First-principles data

We ran transition-state theory on rev-vdW-DF2//r²SCAN+rVV10 on tricarbonyl(trimethylenemethane)ruthenium adsorbed on dehydrated a-SiO2 (1.4 free OH nm⁻², strained and exposed Si) (1.45 nm² of surface per supercell) (remark: not checked against measurements; one patch of a glass that a learned potential made; the slab has a lower form) and found that its log10[k_des,mol (s⁻¹)] at 150 °C is 12.4. When tetrakis(ethylmethylamido)hafnium adsorbed on a full inhibitor layer of pyridine (bound by pyridine → pyridine*; 2.5 per nm²) on clean Ru(0001) surface (1.57 nm² of surface per supercell) is calculated with transition-state theory on optB88-vdW//r²SCAN+rVV10 (remark: not checked against measurements; the inhibitors move aside, over an unknown barrier; with estimated vibrations), the log10[k_des,mol (s⁻¹)] at 150 °C is 12.9. We ran transition-state theory on optB88-vdW//r²SCAN+rVV10 on (cyclopentadienyl)tris(dimethylamido)hafnium adsorbed on a full inhibitor layer of acetylacetone (enol) (bound by Hacac + NH2* → C5H7O2* + NH3; 3.4 per nm²) on amorphous Si3N4 with 4.3 NH2 and 4.3 NH per nm² (1.16 nm² cell) (remark: not checked against measurements; one patch of a glass that a learned potential made; the slab has a lower form; with estimated vibrations) and found that its log10[k_des,mol (s⁻¹)] at 150 °C is 11.1. We ran transition-state theory on rev-vdW-DF2//r²SCAN+rVV10 on MoO2Cl2 adsorbed on AlN(0001) with 0.75 ML NH2 + 0.25 ML NH3 on the surface Al atoms (1.00 nm² of surface per supercell) (remark: not checked against measurements; includes a surface proton's move; the polar slab has an unscreened field) and found that its log10[k_des,mol (s⁻¹)] at 150 °C is 12.6. We ran transition-state theory on rev-vdW-DF2//r²SCAN+rVV10 on tetrakis(dimethylamido)hafnium adsorbed on a full inhibitor layer of bis(dimethylamino)dimethylsilane (bound by SiMe2(NMe2)2 + H* → SiC4H12N* + C2H7N; 3.1 per nm²), less one molecule per cell, on a-Ta2O5 with an OH site density of 4.7 sites/nm² (1.27 nm² of surface per supercell) (remark: not checked against measurements; one patch of a glass that a learned potential made; the slab has a lower form; with estimated vibrations) and found that its log10[k_des,mol (s⁻¹)] at 150 °C is 12.8. When Mo(CO)6 adsorbed on a full inhibitor layer of N,N-dimethylaniline (bound by PhNMe2 → C8H10N* + ½ H2; 2.0 per nm²) on clean W(110) surface (1.48 nm² of surface per supercell) is calculated with transition-state theory on optB88-vdW//r²SCAN+rVV10 (remark: not checked against measurements; with estimated vibrations), the log10[k_des,mol (s⁻¹)] at 150 °C is 12.0. When tricarbonyl(trimethylenemethane)ruthenium adsorbed on a full inhibitor layer of 3-hexyne (bound by hexyne + H* → C6H11*; 3.0 per nm²), less one molecule per cell, on hydroxylated m-ZrO2(-111) with 4.5 bridging OH/nm² (1.33 nm² of surface per supercell) is calculated with transition-state theory on HSE06-D3(BJ)//r²SCAN+rVV10 (remark: not checked against measurements; the reference layer relaxed to a lower form; with estimated vibrations), the log10[k_des,mol (s⁻¹)] at 150 °C is 12.0. We ran transition-state theory on HSE06-D3(BJ)//r²SCAN+rVV10 on SiH4 adsorbed on Si(100) (2×1) reconstructed surface with every dimer atom capped by one H (1.18 nm² of surface per supercell) (remark: not checked against measurements) and found that its log10[k_des,mol (s⁻¹)] at 150 °C is 11.7, its log10[k_des,mol (s⁻¹)] at 250 °C is 12.1, its log10[k_des,mol (s⁻¹)] at 350 °C is 12.4 and its log10[k_des,mol (s⁻¹)] at 450 °C is 12.6.